Calculated properties

BLYP gives the cubic CdLi (110) surface in Fd-3m, cubic (9.2 Å thick) a work function of 3.60 eV.
PBEsol gives the monoclinic SnIn5 (010) surface in C2/m, monoclinic (6.8 Å thick) a work function of 4.08 eV.